DFT results

Calculations on the etch reaction MgF2(s) + 2 HBr(g) → MgBr2(g) + 2 HF(g) of bulk MgF2 (P42/mnm) with RPBE//r²SCAN+rVV10 (remark: only r2SCAN+rVV10 has a lab check's verdict) yield an overall reaction energy, normalised to the number of atoms removed of 2.52 eV.
Calculations on the reaction Pb* + 2 F* + Sn(acac)2(g) → Pb vacancy + PbF(acac)(g) + SnF(acac)(g) at a top Pb atom (originally bonded to 7 F) on (111) face of β-PbF2 (surface unit cell of 1.35 nm²) with rev-vdW-DF2//r²SCAN+rVV10 (remark: r2SCAN+rVV10 missed its lab check on which materials etch; the vacancy's form may be peculiar to r2SCAN+rVV10) yield an overall reaction energy, normalised to the number of atoms removed of 2.77 eV.